## ZB GaAs, N-Mg pair (NAs–MgGa), charge -1, atom: Ga with 1 N at 2.02 Å and 3 As at 2.48 to 2.53 Å, 2.0 Å from the defect
r²SCAN results
net Bader charge on Ga in the ground state: 0.88 e
shift in the QTAIM atomic charge of Ga from its value in the defect-free crystal: 0.21 e

## H–Ge(100)(2×1) with one Ge–H bond per dimer atom, band of the antisymmetric deformation of CH3 bonded to N (12 modes per cell) at the reacting site after the step Ge-H* + Hf(NMe2)4 → Ge-Hf(NMe2)3* + HNMe2, 1.3 nm² cell
r2SCAN+rVV10 results
remark: not checked against measurements; the product may have lower forms
IR band intensity per simulation cell (electric field along the surface normal): 22 km/mol

## reaction Ru(acac)3(g) + 15/2 O2(g) → Ru(s) + 6 CO2(g) + 9 CO(g) + 21/2 H2(g), acac: acetylacetonate
optB88-vdW//rev-vdW-DF2 results
remark: this method missed its lab check, putting depositions too far uphill
electronic energy change of the reaction, ΔE: -17.28 eV
ΔrG at 200 °C, pi = 1 bar for every gas: -30.82 eV
ΔrG at 300 °C, pi = 1 bar for every gas: -33.13 eV
ΔrG at 400 °C, pi = 1 bar for every gas: -35.46 eV

## monoclinic ZrO2 (P21/c), Mn on Zr's site, charge +2, spin 1/2, about C1 symmetry, nucleus: Mn with 6 O at 1.84 to 2.00 Å, part of the defect and with the most spin
PBEsol on HSE06 geometries results
remark: not checked against measurements; the ground state is unsure; may be spin-contaminated
nuclear quadrupole coupling constant of ⁵⁵Mn: 24.6 MHz